r2SCAN+D3(BJ)-ATM predicts that Al<sub>6</sub>Si<sub>5</sub> [R-3c, rhombohedral] (-2.4% (0001) biaxial strain) has a total energy per atom referenced to zero strain of 12.19 meV atom⁻¹ and a mean biaxial stress (tension positive) of -4.371 GPa. r²SCAN predicts that Cd2GeSiP4 [I-4] has an atomic volume of 21.8 A^3/atom.